Calculated properties

Compound & Space group & Case & Theory & Theoretical E_gap [eV] \\
\hline
Ag4Au3Mg2 & C2/m, #12 & under an applied pressure of 20 GPa & revTPSS & 0.00 \\
L10 MnRh & P4/mmm & on the lattice of VRh & optB88-vdW & 0.00 \\